{"formula": "r-BN", "case": "under uniaxial strain of -1% in the [112̄0] direction", "xc": "r²SCAN+rVV10", "⟨ε_⊥⟩ [%]": 0.095}
{"formula": "InZnY₂", "sg": "P4/mmm, #123", "case": "under uniaxial strain of +2.4% in the [001] direction", "xc": "r2SCAN meta-GGA", "⟨ε_⊥⟩ [%]": -0.886}
{"formula": "InBPSb", "sg": "R3m", "case": "-0.5% uniaxial strain along [0001]", "xc": "r2SCAN meta-GGA", "⟨ε_⊥⟩ [%]": 0.095}
{"formula": "ZnGaInO₄", "sg": "R3m, #160", "case": "under uniaxial strain of +0.75% in the [11̄00] direction", "xc": "r2SCAN meta-GGA", "⟨ε_⊥⟩ [%]": -0.261}
{"formula": "ZrAl2", "sg": "P6/mmm", "case": "-3% uniaxial strain along [1-100]", "xc": "r2SCAN meta-GGA", "⟨ε_⊥⟩ [%]": 0.803}
{"formula": "stannite CuZn2InS4", "sg": "I-42m", "case": "+2.4% uniaxial strain along [110]", "xc": "HSE06 hybrid DFT", "⟨ε_⊥⟩ [%]": -0.725}
{"formula": "CdI2-type SiS2", "sg": "P-3m1", "case": "+1% uniaxial strain along [11-20]", "xc": "r²SCAN+D3(BJ)", "⟨ε_⊥⟩ [%]": -0.182}
{"formula": "AuPd₂RhMg₄", "sg": "R3̄m, #166", "case": "under uniaxial strain of -2% in the [0001] direction", "xc": "r2SCAN meta-GGA", "⟨ε_⊥⟩ [%]": 0.485}
{"formula": "w-AlN", "case": "under uniaxial strain of -1% in the [0001] direction", "xc": "r2SCAN meta-GGA", "⟨ε_⊥⟩ [%]": 0.201}
{"formula": "10H-SiC", "sg": "P3m1, #156", "case": "under uniaxial strain of -0.5% in the [0001] direction", "xc": "r2SCAN meta-GGA", "⟨ε_⊥⟩ [%]": 0.041}
{"formula": "Hf₂N₂S", "sg": "P3̄m1, #164", "case": "under uniaxial strain of +2.25% in the [0001] direction", "xc": "r2SCAN meta-GGA", "⟨ε_⊥⟩ [%]": -0.468}
{"formula": "AlSCl", "sg": "P3m1, #156", "case": "under uniaxial strain of +0.5% in the [11̄00] direction", "xc": "HSE06+D3", "⟨ε_⊥⟩ [%]": -0.150}
{"formula": "Cu₂Ca₂PAs", "sg": "P6̄m2, #187", "case": "under uniaxial strain of -0.8% in the [11̄00] direction", "xc": "r2SCAN meta-GGA", "⟨ε_⊥⟩ [%]": 0.202}
{"formula": "B₅N₄P", "sg": "I4̄, #82", "case": "under uniaxial strain of +0.8% in the [001] direction", "xc": "r2SCAN meta-GGA", "⟨ε_⊥⟩ [%]": -0.146}